Calculated properties

Formula & Symmetry & System & Theory & Remark & Result \\
\hline
AlCu$_3$Ti$_2$(100) & Cmmm & 4.1 Å film & BEEF-vdW & - & net magnetization 0.4 μ_B/atom \\
LaNPRh(100) & P4/nmm & 7.8 Å film & r2SCAN meta-GGA & - & calculated E$_g$ 0.0 eV \\
Au$_6$CdMg$_9$ & P1 & middle pair & HSE06 hybrid DFT & doubtful & density of states N(E) averaged over approximately E$_F$ ± 0.4 eV 0.282 states/eV per atom \\
Nb$_4$W$_5$(100) & I4/mmm & 4.8 Å film & HISS & doubtful: it includes the strain energy of another functional's geometry & surface energy σ 4.2 J/m^2 \\
Cd$_5$S$_3$Te$_2$ & Cm & neutral antisite Cd on the Te sublattice (Cd$_{Te}$) (site 1 of 2), 30-atom cell, from the pure elements & r2SCAN meta-GGA & - & ΔE$_f$ 2.8 eV \\
Ta5Ti3C8 & C222 & Mg substituting for Ti (site 2 of 2), 1 in 6 & r2SCAN+D3(BJ)-ATM+SOC & - & density of states N(E) averaged over approximately E$_F$ ± 0.4 eV 0.262 states/eV per atom \\
HfS$_3$Se$_3$Sn$_2$ & R3 & - & r2SCAN+D3(BJ)-ATM & - & formation energy per atom -0.8 eV per atom \\
nickel chloride (NiCl$_2$) & P6$_3$mc & Te substitutional on Cl (Te$_{Cl}$) (site 2 of 2), 1 in 16 & rVV10 & - & substitution energy E$_{sub}$ 2.0 eV \\
scandium niobate (ScNbO$_4$) & C2/m & (110) surface, 11.1 Å film & MACE-MPA-0 (machine-learned potential) & - & surface energy σ 0.7 J/m^2 \\
Al$_6$Ta$_2$W$_3$ & Amm2 & - & r2SCAN meta-GGA & - & average distance between W and its 13 nearest neighbours 2.865 Å \\
AgAu$_2$RbSe$_2$ & C2/m & - & HSE06 hybrid DFT & - & bulk modulus B 10 GPa \\
Bi$_5$PtSr$_8$ & I$\bar{4}$ & neutral native Pt interstitial (Pt$_{i}$), 28-atom cell, from the pure elements & r2SCAN meta-GGA & - & ΔE$_f$ -0.5 eV \\
Ca$_3$Pd$_2$ & R$\bar{3}$ & neutral antisite Pd on the Ca sublattice (Pd$_{Ca}$) (14-fold site), 30-atom cell, Ca-rich & HSE06 hybrid DFT & doubtful: it includes the strain energy of another functional's geometry & ΔE$_f$ 1.6 eV \\
wolframite-type gallium tantalate(010) & - & 11.2 Å film & SOGGA & - & ionization potential 7.4 eV \\
CaGa$_2$Pt & Cmcm & - & DFT (PBEsol) & - & θ$_D$ from the mean sound velocity 257.8 K \\
Mo$_2$Si$_6$Ta(110) & C2/m & 8.5 Å film & BEEF-vdW & - & calculated E$_g$ 0.0 eV \\
YSc4 & I4/mmm & neutral Sc vacancy (next to 12 Sc), 25-atom cell & HISS & - & density of states N(E) averaged over approximately E$_F$ ± 0.4 eV 1.309 states/eV per atom \\
Co$_5$Mo(10$\bar{1}$0) & P$\bar{6}$2m & 11.3 Å film & DFT (PBEsol) & - & net magnetization 0.8 μ_B/atom \\
Bi$_2$Sb$_2$Se$_5$Te & - & 2D sheet & PBEsol+D3 & - & electron band mass 0.11 m₀ \\
Cd$_2$MgTe$_4$Zn & C2 & I substitutional on Te (I$_{Te}$) (site 1 of 5), 1 in 16 & r2SCAN meta-GGA & - & substitution energy E$_{sub}$ 1.3 eV \\
Mo$_3$Se$_4$Te$_4$W & Cm & 2D sheet, 1 layer & r2SCAN+D3(BJ) & - & reciprocal of the direction-averaged inverse hole effective mass 0.688 m₀ \\
Ti8Al3 & C2/m & - & HISS & - & density of states N(E) averaged over approximately E$_F$ ± 0.4 eV 0.575 states/eV per atom \\
AlAs$_2$Zr$_6$ & - & (10$\bar{1}$0)-oriented slab, about 13 Å thick (on the ordered crystal's own axes) & DFT (PBEsol) & - & density of states N(E) averaged over approximately E$_F$ ± 0.2 eV 1.016 states/eV per atom \\
Ni$_2$SnZr(10$\bar{1}$0) & P6$_3$/mmc & 3.7 Å film & r2SCAN+rVV10 & doubtful: it includes the strain energy of another functional's geometry & surface energy σ 2.5 J/m^2 \\
CaCr$_2$Se$_4$ & P2/m & Mn substitutional on Cr (Mn$_{Cr}$) (site 2 of 2), 1 in 8 & PBE0 & - & calculated widest DOS gap near the Fermi level E$_F$ 0.663 eV; total spin magnetic moment of the cell 25 Bohr magnetons; maximum local spin moment 4.127 Bohr magnetons \\
Cu$_3$Mg$_3$Y(0001) & P6$_3$/m & 10.9 Å film & r2SCAN meta-GGA & - & calculated E$_g$ 0.0 eV \\
Ag$_3$Ga$_8$Y$_3$ & C2/m & La substitutional on Y (La$_{Y}$) (17-fold site), 1 in 6 & r2SCAN meta-GGA & - & substitution energy E$_{sub}$ 0.0 eV \\
Cr$_2$GaSe$_4$ & Fd$\bar{3}$m & neutral antisite Ga on the Se sublattice (Ga$_{Se}$), 28-atom cell & DFT-LDA & - & density of states N(E) averaged over approximately E$_F$ ± 0.4 eV 0.395 states/eV per atom; degree of spin polarisation around E$_F$ 33.19 %; total spin magnetic moment of the cell 27.22 Bohr magnetons; maximum local spin moment 3.295 Bohr magnetons \\
RbSTl & P3m1 & - & HSE06 hybrid DFT & - & calculated widest DOS gap near the Fermi level E$_F$ 2.136 eV; calculated energy of the lowest unoccupied state relative to the highest occupied state 2.136 eV \\
Au4SiO4 & P42/n & - & DFT (PBEsol) & - & bulk modulus B 82 GPa \\
AgAl$_6$NiPt$_2$(11$\bar{2}$0) & P3m1 & 8.4 Å film & r2SCAN meta-GGA & - & density of states N(E) averaged over approximately E$_F$ ± 0.2 eV 0.310 states/eV per atom \\
O$_5$PbTi$_2$ & Pmmn & - & DFT (PBEsol) & - & atomic volume 14 Å^3/atom \\